DFT results

At the r2SCAN meta-GGA level, SrAu2Al2 (space group P4/nmm, no. 129) shows an average volume per atom of 21.2 Å3/atom.
At the diffusion Monte Carlo on cohesion (with LDA's fixed nodes) level, pretulite (ScPO4) shows an E_coh (DMC) of 6.33 eV atom⁻¹.